First-principles data

Crystal; Symmetry; System; Method; Remark; Result
RuTi3; Immm; -; LDA; -; E_f -0.42 eV atom⁻¹
ordered MoS0.5Se0.5Te; P1; antimony substitutional on selenium, 1 in 6; HSE06; doubtful: it includes the strain energy of another functional's geometry; substitution energy 2.14 eV
CaMgAuIn; C2/m; (110) surface, 4.1 Å film; HSE12s+SOC; -; computed energy gap 0.00 eV
Ag3Te(311) surface; Pm-3m; 7.7 Å film; PBEsol; -; electron affinity χ 4.86 eV
Ga4IrRu2Sr; R-3m; neutral interstitial strontium, 32-atom cell; rev-vdW-DF2; -; D(E) averaged from about 0.4 eV below to about 0.4 eV above E_F 0.539 states/eV per atom
HoTlS2; R-3m; -; r2SCAN; not the ground state; atomic volume 25.9 Å³ per atom
Rh5Ti; Cmmm; -; r2SCAN; -; E_f -0.44 eV atom⁻¹
GaPdRu2Sc4; R-3m; silver substitutional on ruthenium, 1 in 8; r2SCAN; -; "cell parameter a 4.608 Å; c-axis length 22.70 Å; doped-site bond distance d_avg, averaged over the 8 nearest neighbours 2.892 Å; ΔV/V (per-atom volumes) 1.438 %"